First-principles data

Task: estimate the r2SCAN meta-GGA result for MgPdPtIn [F-43m].
Answer: formation energy -0.74 eV/atom

Q: What does r2SCAN meta-GGA give for CoTeS2 [R-3m, #166]?
A: The formation energy is -0.26 eV/atom.

Task: estimate the r2SCAN meta-GGA result for Li4CuAl3O8 [R-3m, #166].
Answer: formation energy -2.54 eV/atom

Task: estimate the r²SCAN+rVV10 result for Fr2Ag2SeS [P21/m, #11].
Answer: formation energy -0.73 eV/atom

Q: What does r²SCAN+U give for Cu3ZnCo4O12 [Im-3, #204]?
A: The formation energy is -0.89 eV/atom.

Task: estimate the r²SCAN+rVV10 result for BaAgZnBi2 [I-4m2, #119].
Answer: formation energy -0.42 eV/atom

Task: estimate the r²SCAN+U+rVV10 result for AuCrI4 [C2/c, #15].
Answer: formation energy -0.30 eV/atom

Q: What does r²SCAN+rVV10 give for RbLiGeBr4 [P21/m, #11]?
A: The formation energy is -1.29 eV/atom.

Task: estimate the r²SCAN+rVV10 result for Ta3NbTe8 [R-3m, #166].
Answer: formation energy -0.42 eV/atom

Q: What does r2SCAN meta-GGA give for Ag4Au7Ga [P-1, #2]?
A: The formation energy is -0.02 eV/atom.

Task: estimate the r2SCAN meta-GGA result for Sc4GaSnC2 [P-6m2, #187].
Answer: formation energy -0.71 eV/atom

Task: estimate the r2SCAN meta-GGA result for K2UO4 [Pbam, #55].
Answer: formation energy -2.84 eV/atom
When K2UO4 (I4/mmm) is measured, the formation enthalpy is -451.39 kcal/mol (298 K, solution-reaction calorimetry).